First-principles data

Crystal & Space group & Method & Result \\
\hline
nickel boride Ni$_2$B & Fddd, orthorhombic & r2SCAN & Ni-3d N(E$_F$) per eV per Ni atom 0.74; B-2p N(E$_F$) per eV per B atom 0.27 \\
MgPd$_2$ZnAl$_2$ intermetallic & P-3m1, trigonal & r2SCAN & Pd-4d N(E$_F$) per eV per Pd atom 0.12; Zn-3d N(E$_F$) per eV per Zn atom 0.007; Al-3p N(E$_F$) per eV per Al atom 0.30 \\
potassium sodium iridium bromide KNaIrBr$_6$ & P312, trigonal & r2SCAN+rVV10 & Ir-5d N(E$_F$) per eV per Ir atom 2.28; Br-4p N(E$_F$) per eV per Br atom 0.37 \\
Ba$_3$AgGa intermetallic & C2/m, monoclinic & r2SCAN & Ba-5d N(E$_F$) per eV per Ba atom 0.88; Ag-4d N(E$_F$) per eV per Ag atom 0.018; Ga-4s N(E$_F$) per eV per Ga atom 0.044; Ga-4p N(E$_F$) per eV per Ga atom 0.49 \\
TaNb$_2$In intermetallic & Cmmm, orthorhombic & r2SCAN & Ta-5d N(E$_F$) per eV per Ta atom 0.79; Nb-4d N(E$_F$) per eV per Nb atom 0.91; In-5s N(E$_F$) per eV per In atom 0.072; In-5p N(E$_F$) per eV per In atom 0.29 \\
La$_6$P$_3$TeSe$_2$ & C2/m, monoclinic & r2SCAN+rVV10 & La-5d N(E$_F$) per eV per La atom 0.62; La-4f N(E$_F$) per eV per La atom 0.093; P-3p N(E$_F$) per eV per P atom 0.059; Te-5s N(E$_F$) per eV per Te atom 0.002; Te-5p N(E$_F$) per eV per Te atom 0.072; Se-4p N(E$_F$) per eV per Se atom 0.064 \\
V$_2$Ni$_3$Pd$_2$ intermetallic & C2/m, monoclinic & r2SCAN & V-3d N(E$_F$) per eV per V atom 0.94; Ni-3d N(E$_F$) per eV per Ni atom 0.58; Pd-4d N(E$_F$) per eV per Pd atom 0.22 \\
Sc$_6$Zn$_2$Al intermetallic & Immm, orthorhombic & r2SCAN & Sc-3d N(E$_F$) per eV per Sc atom 1.07; Zn-3d N(E$_F$) per eV per Zn atom 0.019; Al-3p N(E$_F$) per eV per Al atom 0.21 \\
Sr$_3$Ag$_3$In$_8$ intermetallic & Immm, orthorhombic & r2SCAN & Sr-4d N(E$_F$) per eV per Sr atom 0.33; Ag-4d N(E$_F$) per eV per Ag atom 0.037; In-5s N(E$_F$) per eV per In atom 0.039; In-5p N(E$_F$) per eV per In atom 0.27 \\
lanthanum iridium palladium germanide La$_2$Ir$_3$PdGe$_4$ & P-4m2, tetragonal & r2SCAN & La-5d N(E$_F$) per eV per La atom 0.67; La-4f N(E$_F$) per eV per La atom 0.075; Ir-5d N(E$_F$) per eV per Ir atom 0.65; Pd-4d N(E$_F$) per eV per Pd atom 0.50; Ge-4s N(E$_F$) per eV per Ge atom 0.036; Ge-4p N(E$_F$) per eV per Ge atom 0.39 \\
Zr$_2$ZnIn intermetallic & P4/mmm, tetragonal & r2SCAN & Zr-4d N(E$_F$) per eV per Zr atom 1.42; Zn-3d N(E$_F$) per eV per Zn atom 0.025; In-5s N(E$_F$) per eV per In atom 0.019; In-5p N(E$_F$) per eV per In atom 0.31 \\
Zr$_5$AlPb$_3$ intermetallic & P6$_3$/mcm, hexagonal & r2SCAN & Zr-4d N(E$_F$) per eV per Zr atom 0.93; Al-3p N(E$_F$) per eV per Al atom 0.33; Pb-6s N(E$_F$) per eV per Pb atom 0.009; Pb-6p N(E$_F$) per eV per Pb atom 0.14 \\